| formula | system | functional | remark | quadrupole coupling C_Q of ⁶⁷Zn [MHz] | field-gradient asymmetry η |
|---|---|---|---|---|---|
| underdense amorphous InGaZnO4 of density 5.53 g/cm³ | Zn atom (bonded to 5 O at 1.92 to 2.23 Å), defect-free, quenched sample 2 | r²SCAN | such values missed their lab check; a learned potential made the glass | -27.9 | 0.87 |